Calculations on Sn2CdSe2Te (space group #156) (+3% (0001) biaxial strain, out-of-plane dimension fixed) with DFT-HSE06 yield a calculated band gap of 0.5 eV. Calculations on Mo2P3 (space group #187) (under biaxial strain of +0.75% in the (0001) plane) with OFR2 yield an electronic DOS in a window of about ±0.2 eV centered on the Fermi energy of 0.213 states/eV per atom, a total energy per atom referenced to zero strain of 1.463 meV/atom and a mean biaxial stress (tension positive) of 2.004 GPa. Calculations on ZnCu2Mg3 (space group #65) with DFT-PBEsol yield a longitudinal sound velocity vl (polycrystalline) of 4.944 km s⁻¹, a transverse sound velocity vt of the polycrystalline aggregate of 2.672 km s⁻¹ and a Debye temperature (elastic) of 354.6 K. Calculations on TiSrBaTe4 (space group #11) with PBE0+SOC yield a V/N of 37 Å³/atom.